ScSbSTe₂ (R3m, no. 160) was studied in PBE+D3(BJ), where its D_calc equals 5.693 g/cm³, its mean nearest-neighbour distance equals 2.810 angstrom, its unit-cell parameter a equals 3.997 angstrom, its c equals 28.71 angstrom and its average distance from the Sc site to its 6 nearest neighbors equals 2.772 angstrom.
Within PBE+D3(BJ), S₃O₄ (Pmmm, no. 47) is found to have a unit-cell parameter a of 5.564 angstrom, a cell length b of 5.819 angstrom, a c of 7.103 angstrom, a D_calc of 2.313 g/cm³ and a mean nearest-neighbour distance of 1.646 angstrom.